Calculations on Mn2Li2GeO5 (space group #4) with HSE06 hybrid DFT yield a calculated band gap E_g of 2.83 eV.